Computed values

formula & space group & case & functional & result \\
\hline
tetragonal intermetallic RhCo2Ni (100) & I4/mmm, no. 139 & slab thickness = 3.6 Å & SevenNet-l3i5 (machine-learned potential) & surface energy σ 1.6 J/m2 \\
SnSi9 & I-4 & - & HSE06 & calculated width of the largest electronic gap close to E_F 1.144 eV; calculated E_gap (HOMO-LUMO) 1.144 eV \\